{"compound": "ReIr₃", "space_group": "P6₃/mmc, no. 194", "method": "DFT-r2SCAN", "enthalpy of formation [eV atom⁻¹]": -0.1}